compound & case & functional & remark & result \\
\hline
reaction Ru(C6H6)(chd)* → Ru(cyclo[CH2CHCHCHCHCH])(C6H6)* + H* on Ru(10-15) & chd: 1,3-cyclohexadiene & RPBE//rev-vdW-DF2 & DFT didn't follow the whole path & barrier height from the adsorbed reactant to the transition state 0.61 eV; transition-state energy referenced to the vapour-phase reactant -0.41 eV \\
reaction Mo(C2H5)Cp2Cl* → Mo(C2H4)Cp2Cl* + H* on Mo(110) & - & rev-vdW-DF2 & this method missed its lab check; the barrier may be far too high, as the path may not begin at the reactant's lowest pose; only an estimate, as no saddle converged & barrier height from the adsorbed reactant to the transition state 0.46 eV \\